Computed values

formula	space group	method	bulk modulus [GPa]	experiment
CuAu-type CuInS2	-	DFT-PBEsol	76	CuInS2 (chalcopyrite, I-42d): bulk modulus = 71.1 GPa
Sr2IrGe	#160	DFT-PBEsol	29	-
Hf2SnSb3	#115	DFT-HSE06	96	-
ordered Ba0.5Ca0.5Te	#166	DFT-PBEsol	36	-